At the r2SCAN+rVV10//rev-vdW-DF2 level, Si2H6 adsorbed on Ru/Si-terminated CsCl-type RuSi(110) (remark: the same calculation in rev-vdW-DF2 missed its lab check on binding energies; an adsorbate has partly split) shows an adsorption Gibbs free energy ΔG_ads(T, p) at T = 200 °C and p = 10 Pa, harmonic approximation of -1.81 eV, an adsorption Gibbs free energy ΔG_ads(T, p) at T = 300 °C and p = 10 Pa, harmonic approximation of -1.54 eV and an adsorption Gibbs free energy ΔG_ads(T, p) at T = 400 °C and p = 10 Pa, harmonic approximation of -1.27 eV. According to r2SCAN+rVV10//rev-vdW-DF2, adsorbed AlCl on Co(0001) (remark: the same calculation in rev-vdW-DF2 missed its lab check on binding energies) has an adsorption Gibbs free energy ΔG_ads(T, p) at T = 200 °C and p = 10 Pa, harmonic approximation of -1.92 eV, an adsorption Gibbs free energy ΔG_ads(T, p) at T = 300 °C and p = 10 Pa, harmonic approximation of -1.70 eV and an adsorption Gibbs free energy ΔG_ads(T, p) at T = 400 °C and p = 10 Pa, harmonic approximation of -1.47 eV. According to r2SCAN+rVV10//rev-vdW-DF2, Al(MeCp) adsorbed on Al/Sc-terminated Al3Sc(111) (remark: the same calculation in rev-vdW-DF2 missed its lab check on binding energies) has an adsorption Gibbs free energy ΔG_ads(T, p) at T = 200 °C and p = 10 Pa, harmonic approximation of -0.96 eV, an adsorption Gibbs free energy ΔG_ads(T, p) at T = 300 °C and p = 10 Pa, harmonic approximation of -0.70 eV and an adsorption Gibbs free energy ΔG_ads(T, p) at T = 400 °C and p = 10 Pa, harmonic approximation of -0.45 eV. According to RPBE//rev-vdW-DF2, adsorbed H2O on Mo(321) (remark: the same calculation in rev-vdW-DF2 missed its lab check on binding energies) has an adsorption Gibbs free energy ΔG_ads(T, p) at T = 200 °C and p = 10 Pa, harmonic approximation of 0.62 eV, an adsorption Gibbs free energy ΔG_ads(T, p) at T = 300 °C and p = 10 Pa, harmonic approximation of 0.83 eV and an adsorption Gibbs free energy ΔG_ads(T, p) at T = 400 °C and p = 10 Pa, harmonic approximation of 1.04 eV.